Crystal	Symmetry	Method	Remark	Result
LaAlO3	Imma	r2SCAN with spin–orbit coupling	-	valence spin splitting 0.00 meV; valence spin splitting coefficient α 0.00 eV Å; conduction spin splitting 0.00 meV; conduction spin splitting coefficient α 0.00 eV Å
La3Al2CrO9	P-3m1	r2SCAN+U	-	mean spins with what they induce (Cr) 3 μB
Y2OSe2	Ibam	r2SCAN	-	elastic constant (C11) 109 GPa; elastic constant (C12) 77.9 GPa; elastic constant (C13) 52.1 GPa; elastic constant (C22) 180 GPa; elastic constant (C23) 47.1 GPa; elastic constant (C33) 152 GPa
Ti4MoN4	I4/m	r2SCAN	-	colour CIELAB (L*) 83; colour CIELAB (a*) 0.00; colour CIELAB (b*) 3; colour CIELAB (C*) 3
CsTlCo2Cl6	C2/c	r2SCAN+U+rVV10	-	largest spin moment within a sphere 2.57 μB; best other order less best altermagnet -0.6 meV per magnetic atom
La3Cu2In7	Cmmm	r2SCAN	-	states at the Fermi level per eV per atom of its element (La 5d) 0.95; states at the Fermi level per eV per atom of its element (La 4f) 0.080; states at the Fermi level per eV per atom of its element (Cu 3d) 0.13; states at the Fermi level per eV per atom of its element (In 5s) 0.046; states at the Fermi level per eV per atom of its element (In 5p) 0.36
Th(BH4)3	Fm-3c	r2SCAN	-	interband ε2 (3 eV) 0.70; interband ε2 (5 eV) 0.10
CeBiPuO2	I4mm	r2SCAN	-	magnetisation 0.63 T; spin polarisation at Fermi level 79 %
KFePd3O8	Cm	r2SCAN	-	volume 11.7 Å³/atom
C16H38N4O4	P-1	r2SCAN with spin–orbit coupling	-	valence spin splitting 0.00 meV; valence spin splitting coefficient α 0.00 eV Å; conduction spin splitting 0.00 meV; conduction spin splitting coefficient α 0.00 eV Å
C5H4BrCl2CuN	C2/c	r2SCAN+rVV10	-	mean Bader charge (N) -1.31 e; mean Bader charge (H) 0.12 e; mean Bader charge (Cu) 1.03 e; mean Bader charge (C) 0.20 e; mean Bader charge (Br) -0.02 e; mean Bader charge (Cl) -0.59 e
V6CrMn	Amm2	r2SCAN	metallic, and in good metals electrons carry most of the heat	bulk over shear modulus 1.73; longitudinal sound speed 5.10 km/s; transverse sound speed 2.91 km/s; mean sound speed 3.24 km/s; Debye temperature 410 K; minimum lattice thermal conductivity 1.1 W/(m K)